Simulation summary

r2SCAN predicts that Sm3Ru in Pnma, no. 62 has a first-neighbor distance r(Sm–Ru) of 2.76 Å.

r2SCAN+U gives CoMnCrO4 in P4122, no. 91 a first-neighbor distance r(Mn–O) of 1.94 Å, a first-neighbor distance r(Co–O) of 1.96 Å and a first-neighbor distance r(Cr–O) of 1.96 Å.